{"formula": "FeAl6", "sg": "Cmcm", "xc": "r2SCAN meta-GGA", "DOS within ~0.4 eV of EF [states/eV per atom]": 0.297}
{"formula": "Zr3Sc2CaN6", "sg": "P-1, triclinic", "case": "neutral Zr monovacancy (VZr) (site 1 of 2), calculated in a cell of 36 atoms", "xc": "HSE06 hybrid DFT", "DOS within ~0.4 eV of EF [states/eV per atom]": 0.106}